DFT results

rhombohedral ordered Sn0.25Ge0.125Si0.625 in R3m was studied in PBE, where its bulk elastic modulus equals 64 GPa.
Ge at the As position in monoclinic Al3AsN2 in Cm (sublattice concentration 1/5) was studied in PBE, where its lattice parameter a equals 5.850 Å, its lattice parameter b equals 10.42 Å, its c-axis lattice parameter equals 3.220 Å, its average nearest-neighbor distance at the 4-coordinate dopant site equals 2.474 Å and its per-atom volume change ΔV/V_0 equals -0.508 %.
Within PBE, trigonal ordered HgS0.5Se0.5 in P3m1 is found to have a bulk elastic modulus of 46 GPa.
A neutral vacancy on the Se sublattice (site 3 of 5) in monoclinic ordered Sb2Se1.25S1.75 in Pm (cell size N_atoms = 40) was studied in r²SCAN+D3(BJ), where its calculated maximum gap around the Fermi energy equals 1.116 eV and its calculated energy of the lowest unoccupied state relative to the highest occupied state equals 1.116 eV.
Within LDA, the (111) surface of L12 PtAu3 in Pm-3m (9.3 Å film) (remark: doubtful) is found to have a near-Fermi-level density of states (DOS, window half-width ≈ 0.2 eV) of 0.498 states/eV per atom.
Ge at the Al position (4-fold site) in cubic Al7Pt3 in Im-3m (x_Ge = 7.14%) was studied in PBE (remark: doubtful), where its near-Fermi-level density of states (DOS, window half-width ≈ 0.4 eV) equals 0.233 states/eV per atom.
Within optB88-vdW, a (1 1 0)-oriented surface of orthorhombic NiPtRu2 in Pmmm (8.7 Å slab) is found to have a surface energy σ of 2.3 J m-2.
Within r²SCAN+D3(BJ), the (100) surface of InAgTe2 in P-421m (14.7 Å film) (remark: doubtful: it includes the strain energy of another functional's geometry) is found to have a surface energy σ of 0.2 J m-2.
Fe substituting for Zn in MgZnO2 in P3m1 (1 in 9) was studied in AM05 (remark: doubtful: the moment doesn't fit the electron count, so bands are partly filled on this k-mesh), where its total spin magnetic moment of the cell equals 4.178 μB and its max. atomic spin moment m_s equals 3.583 μB.
Within PBE, rhombohedral CoMo3Ta3W2 in R3 is found to have a calculated E_g of 0.0 eV.
The (110) surface of Cs2MoTlF6 in Fm-3m (13.5 Å film) was studied in HSE06@PBE, where its max. atomic spin moment m_s equals 2.458 μB.
triclinic Al2Ga3InP6 in P1 was studied in PBE (remark: doubtful), where its electron band mass equals 0.15 m_e.